First-principles data

Q: What does HSE06 give for LiGdOSe (P4/nmm)?
A: The computed electronic band gap is 3.54 eV.